{"compound": "Lu2ZrO5", "space_group": "C2/c", "method": "r2SCAN", "ΔEf [eV/atom]": -3.77}
{"compound": "Ce3Pt3Bi4", "space_group": "I-43d", "method": "r2SCAN", "ΔEf [eV/atom]": -0.97}
{"compound": "BN₂Ti₄", "space_group": "Cmcm", "method": "r2SCAN", "ΔEf [eV/atom]": -1.44}
{"compound": "Hf₂SbZr", "space_group": "Cmcm", "system": "no spin", "method": "r2SCAN", "ΔEf [eV/atom]": -0.38}
{"compound": "γ-elemental boron", "method": "HSE06", "ΔEf [eV/atom]": 0.03, "expt.": "B (amorphous): formation enthalpy = 3.8 kJ/mol (298 K)"}
{"compound": "Li₂MnSe₄Sn", "space_group": "I4̄", "method": "r2SCAN", "ΔEf [eV/atom]": -0.97}
{"compound": "N₅Y₄Zr", "space_group": "I4/m", "method": "r2SCAN", "ΔEf [eV/atom]": -1.97}
{"compound": "Ba₄O₁₂Ru₃Zr", "space_group": "R3̄m", "method": "r2SCAN", "ΔEf [eV/atom]": -2.45}